Relaxed structures from a DFT study of Au on Si's site next to interstitial vanadium (V, which isn't a vacancy) in Si (Fd-3m)

They can include metastable forms, forms that only their symmetry keeps from distorting, and reference structures, such as a clean host or a free molecule. Many lattices were held, and may come from another functional. Learned potentials proposed many of the starting structures, and made any amorphous part.

A supercell with the defect (1 Au, 215 Si and 1 V atoms, charge +1, net moment 3 μB), relaxed in HSE06:
217
Lattice="16.3327 0 0 0 0 16.3327 0 -16.3327 0" pbc="T T T"
Si 6.132 -15.659 0.675
Si 0.699 -15.63 0.693
Si 11.509 -15.575 0.741
Si 3.416 -12.926 0.684
Si 8.838 -12.92 0.668
Si 14.305 -12.921 0.692
Si 0.684 -10.203 0.684
Si 6.125 -10.208 0.682
Si 11.57 -10.206 0.681
Si 3.404 -7.488 0.679
Si 8.847 -7.489 0.682
Si 14.289 -7.489 0.681
Si 0.694 -4.783 0.662
Si 6.125 -4.764 0.679
Si 11.565 -4.779 0.707
Si 8.862 -2.063 0.673
Si 3.408 -2.042 0.678
Si 14.376 -2.081 0.766
Si 4.772 -14.294 2.041
Si 2.047 -11.566 2.042
Si 7.48 -11.568 2.043
Si 12.932 -11.56 2.043
Si 10.204 -8.852 2.044
Si 4.763 -8.848 2.041
Si 15.655 -8.844 2.043
Si 2.046 -6.133 2.044
Si 7.483 -6.127 2.041
Si 4.763 -3.406 2.04
Si 2.051 -0.681 2.041
Si 7.49 -0.687 2.035
Si 15.66 -14.282 2.05
Si 10.171 -14.227 2.101
Si 12.925 -6.147 2.055
Si 15.704 -3.47 2.099
Si 10.2 -3.416 2.052
Si 12.935 -0.665 2.08
Si 3.411 -15.652 3.406
Si 8.84 -15.664 3.411
Si 14.304 -15.631 3.42
Si 0.69 -12.922 3.409
Si 6.127 -12.933 3.404
Si 11.584 -12.904 3.429
Si 3.405 -10.207 3.404
Si 8.844 -10.211 3.404
Si 14.295 -10.203 3.405
Si 0.681 -7.485 3.405
Si 6.122 -7.488 3.401
Si 11.562 -7.498 3.414
Si 3.401 -4.765 3.401
Si 8.837 -4.772 3.413
Si 14.273 -4.786 3.424
Si 11.558 -2.051 3.404
Si 0.691 -2.027 3.416
Si 6.126 -2.047 3.401
Si 2.046 -14.291 4.765
Si 7.483 -14.292 4.768
Si 12.93 -14.284 4.78
Si 4.765 -11.57 4.764
Si 10.201 -11.562 4.776
Si 15.654 -11.565 4.767
Si 2.043 -8.846 4.765
Si 7.481 -8.85 4.762
Si 12.931 -8.849 4.77
Si 4.76 -6.127 4.761
Si 10.205 -6.128 4.769
Si 15.656 -6.132 4.775
Si 2.041 -3.408 4.766
Si 7.481 -3.404 4.769
Si 12.929 -3.399 4.772
Si 4.769 -0.682 4.766
Si 10.211 -0.68 4.77
Si 15.651 -0.68 4.775
Si 6.128 -15.654 6.129
Si 11.57 -15.653 6.131
Si 0.685 -15.649 6.128
Si 3.406 -12.93 6.126
Si 8.846 -12.935 6.127
Si 14.298 -12.924 6.132
Si 0.683 -10.205 6.127
Si 6.124 -10.21 6.125
Si 11.569 -10.207 6.125
Si 3.402 -7.486 6.125
Si 8.841 -7.491 6.124
Si 14.288 -7.484 6.131
Si 0.676 -4.761 6.13
Si 6.118 -4.767 6.124
Si 11.565 -4.764 6.128
Si 3.397 -2.041 6.12
Si 8.847 -2.044 6.127
Si 14.289 -2.04 6.132
Si 4.765 -14.292 7.485
Si 10.208 -14.293 7.49
Si 15.657 -14.289 7.487
Si 2.044 -11.568 7.486
Si 7.484 -11.574 7.485
Si 12.933 -11.559 7.484
Si 10.201 -8.857 7.478
Si 4.762 -8.849 7.484
Si 15.653 -8.843 7.488
Si 2.038 -6.125 7.486
Si 7.479 -6.13 7.481
Si 12.927 -6.121 7.491
Si 4.748 -3.408 7.477
Si 10.206 -3.405 7.489
Si 15.647 -3.402 7.494
Si 2.043 -0.678 7.487
Si 7.49 -0.681 7.491
Si 12.928 -0.681 7.493
Si 3.408 -15.653 8.846
Si 14.293 -15.648 8.845
Si 0.684 -12.928 8.846
Si 6.125 -12.934 8.845
Si 11.57 -12.917 8.836
Si 3.403 -10.208 8.847
Si 8.843 -10.213 8.844
Si 14.291 -10.2 8.848
Si 0.677 -7.482 8.848
Si 6.121 -7.488 8.846
Si 11.566 -7.504 8.829
Si 3.394 -4.765 8.849
Si 8.839 -4.771 8.839
Si 0.68 -2.04 8.847
Si 6.106 -2.043 8.829
Si 8.856 -15.659 8.859
Si 14.281 -4.756 8.858
Si 11.567 -2.043 8.85
Si 2.051 -14.287 10.2
Si 7.486 -14.296 10.208
Si 12.934 -14.273 10.189
Si 4.765 -11.572 10.204
Si 10.208 -11.568 10.206
Si 15.659 -11.557 10.2
Si 7.48 -8.855 10.203
Si 2.04 -8.844 10.205
Si 12.927 -8.843 10.21
Si 10.196 -6.158 10.177
Si 4.758 -6.126 10.205
Si 15.644 -6.121 10.211
Si 2.036 -3.399 10.211
Si 7.456 -3.411 10.178
Si 12.913 -3.399 10.225
Si 4.765 -0.682 10.209
Si 10.216 -0.691 10.226
Si 15.648 -0.676 10.207
Si 11.543 -4.803 11.535
Si 8.82 -2.067 11.54
Si 0.695 -15.654 11.556
Si 6.132 -15.659 11.573
Si 11.588 -15.627 11.558
Si 3.409 -12.931 11.568
Si 8.845 -12.93 11.564
Si 14.287 -12.908 11.552
Si 0.682 -10.202 11.568
Si 6.121 -10.212 11.566
Si 11.567 -10.206 11.568
Si 3.396 -7.484 11.567
Si 8.837 -7.497 11.563
Si 14.285 -7.48 11.575
Si 0.672 -4.76 11.572
Si 6.118 -4.77 11.565
Si 3.404 -2.043 11.568
Si 14.281 -2.029 11.581
Si 10.081 -3.54 12.849
Si 4.769 -14.294 12.927
Si 10.211 -14.291 12.92
Si 15.736 -14.2 12.887
Si 2.061 -11.55 12.921
Si 7.487 -11.571 12.928
Si 12.933 -11.561 12.929
Si 4.75 -8.857 12.924
Si 10.204 -8.848 12.927
Si 15.65 -8.844 12.928
Si 7.442 -6.171 12.924
Si 2.036 -6.122 12.931
Si 12.912 -6.118 12.932
Si 4.763 -3.406 12.927
Si 15.635 -3.397 12.93
Si 2.047 -0.677 12.929
Si 7.496 -0.698 12.927
Si 12.973 -0.593 12.929
Au 11.47 -2.136 14.108
Si 14.383 -15.545 14.214
Si 3.41 -15.653 14.29
Si 8.874 -15.669 14.282
Si 0.722 -12.887 14.304
Si 6.131 -12.937 14.288
Si 11.56 -12.925 14.276
Si 3.405 -10.205 14.293
Si 8.846 -10.209 14.289
Si 14.291 -10.203 14.292
Si 0.674 -7.483 14.288
Si 6.098 -7.512 14.292
Si 11.564 -7.489 14.291
Si 3.403 -4.765 14.289
Si 8.792 -4.83 14.28
Si 14.268 -4.743 14.298
Si 0.682 -2.05 14.276
Si 6.128 -2.048 14.289
Si 7.496 -14.305 15.646
Si 12.936 -14.256 15.649
Si 10.203 -6.128 15.648
Si 15.636 -6.122 15.648
Si 7.488 -3.415 15.641
Si 4.769 -0.686 15.648
Si 2.06 -14.282 15.65
Si 4.772 -11.569 15.65
Si 10.211 -11.565 15.652
Si 15.656 -11.557 15.653
Si 2.039 -8.842 15.652
Si 7.484 -8.85 15.651
Si 12.927 -8.846 15.651
Si 4.761 -6.126 15.652
Si 2.046 -3.4 15.65
Si 12.874 -3.405 15.664
Si 10.215 -0.663 15.685
V 12.993 -0.7 15.673
Si 15.699 -0.664 15.652
